DFT results

At the HSE06 hybrid DFT level, RhPd2Sn (P4/mmm, #123) shows a Debye temperature from elastic constants of 293.9 K.
At the r2SCAN meta-GGA level, Al4ZnGa (P4/mmm) (on the lattice of Mg4ZnGa) shows a mean nearest-neighbor separation of 2.929 angstrom and a first-shell ⟨d⟩ at the Al site of 3.069 angstrom.